Task: estimate the r²SCAN result for Ca2Sn3O8 (space group C2/m).
Answer: shear modulus G 51 GPa and elastic modulus (E) 135 GPa

Task: estimate the r²SCAN result for Heusler Pd<sub>2</sub>MnIn.
Answer: shear modulus G 34 GPa and elastic modulus (E) 95 GPa

Q: What does r²SCAN+rVV10 give for Al1 Br4 I2 Ir1 (space group P-1)?
A: The shear modulus G is 6 GPa and the elastic modulus (E) is 14 GPa.

Task: estimate the r²SCAN result for B4 Cd1 O7 (space group Pmn2<sub>1</sub>).
Answer: shear modulus G 105 GPa and elastic modulus (E) 249 GPa

Q: What does r²SCAN+rVV10 give for Cl39 H1 K8 Sn8 Sr8 (space group P1)?
A: The shear modulus G is 14 GPa and the elastic modulus (E) is 35 GPa.

Q: What does r²SCAN give for Br1 C4 N1 Sc4 Ti2 (space group P-3m1)?
A: The shear modulus G is 104 GPa and the elastic modulus (E) is 255 GPa.

Task: estimate the PBEsol result for Sc6Hf2Zr (space group Amm2).
Answer: shear modulus G 41 GPa and elastic modulus (E) 104 GPa

Task: estimate the r²SCAN result for La1 Pd5 (space group P6/mmm).
Answer: shear modulus G 47 GPa and elastic modulus (E) 126 GPa

Task: estimate the r²SCAN+rVV10 result for Al2 Ca1 Mg1 S3 Te2 (space group P3m1).
Answer: shear modulus G 20 GPa and elastic modulus (E) 50 GPa

Task: estimate the r²SCAN result for Ag5 Ba2 Ga3 (space group P-4m2).
Answer: shear modulus G 18 GPa and elastic modulus (E) 49 GPa

Task: estimate the r²SCAN result for A15 Nb<sub>3</sub>Al (space group Pm-3n).
Answer: shear modulus G 32 GPa and elastic modulus (E) 90 GPa

Q: What does r²SCAN give for Au3 Cu1 Ti4 (space group P4mm)?
A: The shear modulus G is 68 GPa and the elastic modulus (E) is 177 GPa.